First-principles data

According to r2SCAN+U, hexagonal FeIn2GaO6 (P-6m2, hexagonal) has a formation enthalpy of -1.93 eV per atom.
According to r²SCAN, Gd2PdP2 (P63/mmc) has a formation enthalpy of -1.52 eV per atom.
At the r²SCAN level, tetragonal YScGe (P4/nmm, tetragonal) shows a formation enthalpy of -0.83 eV per atom.
Experimentally, GeO2 (phase not stated) has a formation enthalpy of -554.8 kJ/mol (298 K). At the r2SCAN+rVV10 level, tetragonal GeO2 (P41212, tetragonal) shows a formation enthalpy of -1.78 eV per atom.
According to r²SCAN, Ca3Ga2Sn2 (Immm) has a formation enthalpy of -0.68 eV per atom.
At the r2SCAN+U level, YCu3Co4O12 (Im-3) shows a formation enthalpy of -1.38 eV per atom.
According to r²SCAN, Mn2AlB2 MAB phase (no spin) has a formation enthalpy of -0.34 eV per atom.
At the r²SCAN level, tetragonal NaAlS2 (P43212, tetragonal) shows a formation enthalpy of -1.41 eV per atom.
According to r²SCAN, cubic LiZrPtGa (F-43m, cubic) has a formation enthalpy of -0.92 eV per atom.
At the r²SCAN level, CuNiGaO4 (Imma) shows a formation enthalpy of -1.32 eV per atom.
According to r²SCAN, rhombohedral LiLa2AsO6 (R-3, rhombohedral) has a formation enthalpy of -2.85 eV per atom.
At the GGA-PBE level, rhombohedral Ca2Ni (R-3m, rhombohedral) shows a formation enthalpy of 0.02 eV per atom.
According to r2SCAN+U, Mn2CrF6 (C2/m) has a formation enthalpy of -2.81 eV per atom.
According to r²SCAN, Re5Os3Pd4 (R3m) (no spin) has a formation enthalpy of -0.02 eV per atom.
At the r²SCAN level, Cs2K4S3 (P6322) shows a formation enthalpy of -1.20 eV per atom.
At the r2SCAN+rVV10 level, monoclinic CsNb3Te3 (P21/m, monoclinic) (no spin) shows a formation enthalpy of -0.71 eV per atom.